PBEsol (partly with r2SCAN force constants) + T-matrix predicts that Au on C's site in 4H-SiC [P63mc] (4H polytype, hexagonal (h) C site, charge +1) (remark: not checked against measurements; the defect's scattering is probably a little low; a weak resonance can come from the cell's size; from a small supercell, whose images affect the defect strongly) has a frequency of resonant phonon scattering of 1.5 THz.
HSE06 (partly with r2SCAN force constants) + T-matrix predicts that a Zn_C center in diamond (C) (charge -2) (remark: not checked against measurements; from a small supercell, whose images affect the defect strongly) has a frequency of resonant phonon scattering of 8.1 THz.